RPBE on r2SCAN+rVV10 geometries gives Fe adatom on a free-standing 1H-WSe2 monolayer containing a single top-layer Se vacancy (remark: not checked against measurements; assumes that the spin changes freely) a penetration barrier from above, relative to the landing site of 2.81 eV and an energy barrier for penetration through the sheet from below, measured from the landing site of 0.60 eV.

DFT-r2SCAN gives Ru substituting for Al at the Σ3 (111)[1-10] symmetric tilt grain boundary in NiAl with the CsCl structure (one impurity atom per 0.57 nm²) (remark: not checked against measurements) an energy change on moving the solute from a substitutional site in bulk NiAl to the most stable segregation site of -0.62 eV.